First-principles data

1. TiVCo2Bi2 in P-4m2: r2SCAN (remark: doubtful; without LO-TO splitting) top zone-centre optical mode 249 cm^-1
2. monoclinic GaIn₅As₂P₄ in C2: r2SCAN (remark: without LO-TO splitting) top zone-centre optical mode 341 cm^-1